DFT results

compound & case & theory & remark & result \\
\hline
gallium nitride & Li$_{i}$–Ca$_{Ga}$ pair, charge +1, spin 1/2, about Cs symmetry, nucleus: Ga with 4 N at 1.92 to 1.96 Å, 1.96 Å from the atom with the most spin, mean of 2 alike & HSE & the isotropic part lacks core polarization & principal ⁶⁹Ga hyperfine value (smallest in size) -87.9 MHz; principal ⁶⁹Ga hyperfine value (middle in size) -90.0 MHz; principal ⁶⁹Ga hyperfine value (largest in size) -93.2 MHz \\
the reaction SiBrI3* → SiI3* + Br* on Si-terminated hexagonal MoSi2(10-11) & - & optB88-vdW//rev-vdW-DF2 & the same calculation in rev-vdW-DF2 missed its lab check & activation barrier from the adsorbed reactant 0.71 eV; energy of the transition state relative to the gas-phase reactant -0.15 eV \\
wurtzite AlN(0001) thin film sandwiched between TaC(110) electrodes under short-circuit conditions & thickness: 8 cation planes, electrodes: TaC (B1) strained to the film, model: abrupt single-domain, plane numbering: along P & r2SCAN+rVV10 & not checked against measurements; an electrode reconstructed & mean cation Bader charge in cation plane 1 2.39 e; mean cation Bader charge in cation plane 2 2.40 e; mean cation Bader charge in cation plane 3 2.40 e; mean cation Bader charge in cation plane 4 2.40 e; mean cation Bader charge in cation plane 5 2.40 e; mean cation Bader charge in cation plane 6 2.40 e \\
cubic SrTiO3 (Pm-3m) with F on 4.17% of the O sites (2.1×10²¹ cm⁻³) & periodic array of neutral dopants, at the undoped r2SCAN lattice, no spin-orbit coupling & HSE06 on r2SCAN geometries & not checked against measurements; forms that distort the whole host were lower & shift on doping of the fourth-lowest level into which the valence band edge splits (majority spin) 0.001 eV; spectral weight of the fourth-lowest level into which the valence band edge splits (majority spin) 33 % \\
clean Ru(0001) surface & loss peak (mostly the symmetric C-H stretch of CH3 bonded to Al) in the infrared difference spectrum (after less before, reacting groups only, field normal to the surface, 20 cm-1 line width) of the step AlMe2* → AlMe* + Me* (earlier: AlMe3 monomer dissociates at its bond to Me), 1.0 nm² per periodic cell & r2SCAN+rVV10 & such values missed their lab check in r2SCAN+rVV10; one Me had left the Al atom beforehand, which the equation doesn't show; other bonds also changed, which the equation doesn't show; the product may have lower forms & harmonic wavenumber 3003 cm-1 \\
layered hexagonal Zn$_{0.67}$Mg$_{0.33}$O with its layers held flat and Se on 2.08% of the anion sites & σ = 0, single SQS configuration, Zn$_{32}$Mg$_{16}$O$_{47}$Se & GGA-PBEsol & not checked against measurements & lattice constant a 3.454 Å; lattice constant c 4.422 Å \\
Pt_Si–H complex near the interface of HfO$_2$/SiO$_2$ on Si$_{0.75}$Ge$_{0.25}$(001) strained to Si & 3.1 Å into Si$_{0.75}$Ge$_{0.25}$ from interface 1 (top (001) face of Si$_{0.75}$Ge$_{0.25}$, in contact with SiO$_2$) & HSE & one site in one model & net spin moment (charge state +1) 0.00 μB \\
N dangling bond (backed by two Si) with added OH near the interface of Si4O5N2 on Si(001) & 4.5 Å deep in a-Si$_4$O$_5$N$_2$, measured from interface 2 & HISS & one site in one model; shallow levels aren't counted; a lower structure may be missing & stable charge across the gap of Si 0.00 e \\